Computed values

With HSE, we obtain for MgZn2SeTe2 in I-4m2, tetragonal a cell parameter a of 4.301 angstrom, a calculated density of 4.764 g cm⁻³, an average nearest-neighbour interatomic distance of 2.607 angstrom and an average bond length from Mg to its 4 closest atoms of 2.761 angstrom.

Calculations on Cs2Be2BrCl5 in Cm with r²SCAN yield a ΔEf of -1.93 eV/atom.